Compound & System & Theory & IAO partial charge of Bi [e] & Mean intrinsic atomic orbital charge per imidazole ligand [e] & Mean q_IAO per H₂O ligand [e] & q_IAO(most positive H) [e] \\
\hline
triply charged cation [Bi(C3H4N2)2(H2O)6]³⁺ in water & dodecahedral, singlet, ligand bound by 2 ring N, protonated at ring N ×2; ligand, in any protonation state: imidazole & ωB97M-V/SMD//B3LYP-D4 with no outer waters & 1.73 & 0.30 & 0.11 & 0.431 \\